LiHg₉ (#47) was studied in HSE06, where its calculated energy band gap equals 0.00 eV.

TiSSe (Pc) was studied in HSE06, where its calculated energy band gap equals 1.88 eV.

Within PBEsol, TiNi2Ga (P4/mmm) (+1.6% biaxial strain in the (001) plane) is found to have a calculated energy band gap of 0.00 eV.

Si13C (Imm2) (at 10 GPa) was studied in PBEsol, where its calculated energy band gap equals 0.00 eV.

YLaSbAs (#160) was studied in HSE06, where its calculated energy band gap equals 0.00 eV.

BiLaPb₂O₆ (#12) (keeping the Ba₂LaBiO₆ lattice) was studied in GW (G₀W₀@r2SCAN), where its calculated energy band gap equals 2.60 eV.

Cr₃K₂CsTe₆ (#12) (AFM stacking of FM (100) layers) was studied in r²SCAN (remark: doubtful: the k-points may have missed a band edge, or a crossing of bands), where its calculated energy band gap equals 0.51 eV.

Pt4Au3Sn (I4/mmm) (on the lattice of Pt4Cu3Sn) was studied in r2SCAN+rVV10, where its calculated energy band gap equals 0.00 eV.

Within rev-vdW-DF2, Pt₃V₂S₃Se₇ (#156) is found to have a calculated energy band gap of 0.00 eV.

AlGaPd₂Cd₄ (#187) was studied in r2SCAN+rVV10, where its calculated energy band gap equals 0.00 eV.

InPd₃NiLu (#160) was studied in PBEsol, where its calculated energy band gap equals 0.00 eV.

Pt3MoSe6Te2 (Pmm2) was studied in LDA, where its calculated energy band gap equals 0.00 eV.

Ni₃Al₃Co₂ (#6) (keeping the Co₂Pd₃Ni₃ lattice) was studied in HSE06, where its calculated energy band gap equals 0.00 eV.

Within PBE0, Zn₄CoY (#216) (at p = 5 GPa) is found to have a calculated energy band gap of 0.65 eV.

Within rSCAN, Ag₂KRbCl₆ (#2) (at p = 8 GPa) is found to have a calculated energy band gap of 0.00 eV.

AgLi₃H₄Se₄ (#3) (keeping the NaLi₃H₄Se₄ lattice) was studied in r²SCAN, where its calculated energy band gap equals 2.72 eV.